Calculated properties

| crystal | space group | case | functional | remark | formation energy [eV] |
|---|---|---|---|---|---|
| Cd2ZnS3 | Imm2 | neutral Cd-on-Zn antisite, 30-atom cell, from the pure elements | GGA-PBE | - | 0.3 |
| SnPtSSe$_3$ | No. 156 | neutral Sn$_\text{Pt}$ center, 24-atom host supercell, chemical potentials taken from the elemental phases | PET-OMat-S (machine-learned potential) | doubtful: it includes the strain energy of another functional's geometry | 0.5 |
| Al$_8$C$_3$Si$_3$ | No. 1 | neutral Si$_\text{i}$ center, 28-atom host supercell, chemical potentials taken from the elemental phases | PET-OMAD-S (machine-learned potential) | - | 0.7 |
| BaInBO$_3$F$_2$ | No. 190 | neutral V$_\text{Ba}$ center, 48-atom host supercell, chemical potentials taken from the elemental phases | GGA-PBEsol | - | 11.0 |
| HfZr$_2$CN$_2$ | No. 164 | neutral Hf$_\text{Zr}$ center, 24-atom host supercell, chemical potentials taken from the elemental phases | r²SCAN | doubtful: it includes the strain energy of another functional's geometry | -0.1 |
| andalusite (Al$_2$SiO$_5$) | - | neutral V$_\text{O}$ center (site 1 of 4), 32-atom host supercell, chemical potentials taken from the elemental phases | SevenNet-0 (machine-learned potential) | - | 6.4 |
| La2H5 | I41/amd | neutral H vacancy (14-fold site), 28-atom cell, La-rich | MACE-MPA-0 (machine-learned potential) | - | -0.4 |
| GeSi$_5$C$_5$Sn | No. 156 | neutral V$_\text{Si}$ center (site 4 of 5), 36-atom host supercell, chemical potentials taken from the elemental phases | r²SCAN | doubtful: it includes the strain energy of another functional's geometry | 6.5 |
| ordered Ga$_{0.75}$Al$_{0.25}$N | No. 215 | neutral V$_\text{Al}$ center, 32-atom host supercell, chemical potentials taken from the elemental phases | GGA-PBE | - | 8.8 |
| Cu2H | C2/m | neutral B interstitial, 36-atom cell, H-rich | PBE+D3(BJ) | doubtful: it includes the strain energy of another functional's geometry | 2.0 |
| face-centered cubic platinum | - | neutral Pt$_\text{i}$ center, 27-atom host supercell, chemical potentials taken from the elemental phases | MEAM (force field) | - | 9.7 |
| ordered In$_{0.5}$Ga$_{0.5}$Te | No. 166 | neutral V$_\text{In}$ center, 28-atom host supercell, chemical potentials taken from the elemental phases | r²SCAN | doubtful: it includes the strain energy of another functional's geometry | -0.1 |
| 3R-calcium disilicide | - | neutral V$_\text{Si}$ center, 48-atom host supercell, Si-rich regime | PBE+D3(BJ) | doubtful: it includes the strain energy of another functional's geometry | 2.7 |
| ordered Ta$_{0.5}$Nb$_{0.5}$N | No. 187 | neutral V$_\text{Ta}$ center, 36-atom host supercell, chemical potentials taken from the elemental phases | r²SCAN | doubtful: it includes the strain energy of another functional's geometry | 3.3 |
| HfTi$_5$C$_3$N$_3$ | No. 6 | neutral N$_\text{C}$ center (site 2 of 3), 24-atom host supercell, chemical potentials taken from the elemental phases | GGA-PBEsol | doubtful: it includes the strain energy of another functional's geometry | -2.5 |
| ordered Cd$_{0.5}$Zn$_{0.5}$Te | No. 160 | neutral V$_\text{Zn}$ center, 28-atom host supercell, chemical potentials taken from the elemental phases | GGA-PBE | - | 2.4 |
| ordered Hf$_{0.5}$Ti$_{0.5}$O$_2$ | No. 26 | neutral V$_\text{Hf}$ center, 24-atom host supercell, chemical potentials taken from the elemental phases | rev-vdW-DF2 | doubtful: it includes the strain energy of another functional's geometry | 15.9 |
| SnPtS$_4$ | No. 10 | neutral S$_\text{i}$ center, 24-atom host supercell, chemical potentials taken from the elemental phases | r²SCAN+rVV10 | doubtful: it includes the strain energy of another functional's geometry | 2.3 |
| W$_2$Mo$_2$S$_5$Se$_3$ | No. 156 | neutral Se$_\text{S}$ center (site 3 of 5), 36-atom host supercell, chemical potentials taken from the elemental phases | GGA-PBE | doubtful: it includes the strain energy of another functional's geometry | 0.5 |
| GeSi5N8 | I-4 | neutral Si vacancy (site 2 of 2), 28-atom cell, from the pure elements | PBE+D3 | doubtful: it includes the strain energy of another functional's geometry | 9.6 |
| IrCu$_2$ | No. 164 | neutral V$_\text{Ir}$ center, -1.5% biaxial strain in the (0001) plane (cubic {111}), 27-atom supercell, Cu-rich conditions | SevenNet-0 (machine-learned potential) | - | 1.4 |
| cuprous oxide (Cu$_2$O) | No. 224 | neutral V$_\text{O}$ center, 24-atom host supercell, Cu-rich regime | revPBE+D3(BJ) | doubtful: it includes the strain energy of another functional's geometry | 0.7 |
| GeSi$_{14}$C | No. 156 | neutral V$_\text{Si}$ center (site 6 of 14), 48-atom host supercell, chemical potentials taken from the elemental phases | SevenNet-l3i5 (machine-learned potential) | - | 2.7 |
| ordered In$_{0.5}$Al$_{0.5}$As | No. 1 | neutral V$_\text{In}$ center (site 2 of 3), 24-atom host supercell, chemical potentials taken from the elemental phases | SevenNet-l3i5 (machine-learned potential) | - | 1.9 |
| W$_3$MoSSe$_7$ | No. 156 | neutral V$_\text{W}$ center (site 3 of 3), 36-atom host supercell, chemical potentials taken from the elemental phases | PET-MAD-S 1.6+D3(BJ) (machine-learned potential) | - | 4.5 |
| Al3InN4 | Pm-3m | neutral Al vacancy, 32-atom cell, from the pure elements | SevenNet-l3i5 (machine-learned potential) | - | 4.7 |
| Si7Ge | P-43m | neutral Si vacancy (next to 1 Ge and 3 Si), 32-atom cell, Ge-rich | GGA-PBE | - | 3.5 |
| Ba2CoWO6 | Fm-3m | neutral native Co interstitial (Co_{i}), 30-atom supercell, referenced to the pure elements | GGA-PBEsol | doubtful | 4.2 |
| Mg$_2$SnGeO$_6$ | No. 146 | neutral V$_\text{Sn}$ center, 40-atom host supercell, chemical potentials taken from the elemental phases | GGA-PBE | doubtful | 9.6 |
| rock-salt scandium arsenide | No. 225 | neutral As$_\text{i}$ center, 32-atom host supercell, As-rich regime | SevenNet-0 (machine-learned potential) | - | 1.8 |
| ScGaAl$_2$N$_4$ | No. 6 | neutral V$_\text{N}$ center (next to 1 Al, 2 Ga and 1 Sc), 32-atom host supercell, chemical potentials taken from the elemental phases | r²SCAN | - | 3.7 |
| Al$_3$P$_2$As | No. 156 | neutral As$_\text{Al}$ center (next to 1 As and 3 P), in-plane biaxial strain of -1.2%, (0001) orientation (pseudocubic {111}), 24-atom simulation cell, elemental phases as reference | GGA-PBE | doubtful: it includes the strain energy of another functional's geometry | 2.6 |